## TaV5 in P-3m1
PET-OMat-S (machine-learned potential) results
elastic constant C44: 33.60 GPa
Poisson's ratio (Hill average): 0.444
longitudinal speed of sound in a polycrystal: 4.767 km/s
transverse speed of sound in a polycrystal: 1.508 km/s
elastic Debye temperature: 210.5 K

## Sr2La2CoRh in C2/m, superlattice with 2/2 periodicity
r2SCAN+rVV10 results
calculated band gap: 0.00 eV